- gas-phase dissociative electron attachment e⁻ + PCl2(OEt) → PCl2 + OEt⁻: PBE0-D3(BJ)//ωB97X-D3(BJ) (remark: not checked against measurements) reaction threshold energy from thermochemistry at 0 K 2.05 eV
- the gas-phase dissociative electron attachment e⁻ + AlCl3(NHMe2) → AlCl2(NHMe2)⁻ + Cl: ωB97M-V//ωB97X-D3(BJ) (remark: not checked against measurements) reaction threshold energy from thermochemistry at 0 K 4.03 eV
- gas-phase ion-pair formation e⁻ + SiH(OEt)3 → Si(OEt)3⁺ + H⁻ + e⁻: PBE0-D3(BJ)//ωB97X-D3(BJ) (remark: not checked against measurements) reaction threshold energy from thermochemistry at 0 K 9.21 eV
- the gas-phase dissociative ionization e⁻ + HNO3 → NO3⁺ (as loosely held pieces) + H + 2 e⁻, parent molecule: nitric acid: CCSD(T)//ωB97X-D3(BJ) reaction threshold energy from thermochemistry at 0 K 15.68 eV